| Crystal | Symmetry | Theory | Theoretical E_gap [eV] |
|---|---|---|---|
| AlIr2Ca2 | Immm, No. 71 | vdW-DF-C09 | 0.00 |
| CsRb2Ag3Sb2 | R-3m | DFT-HSE06 | 1.81 |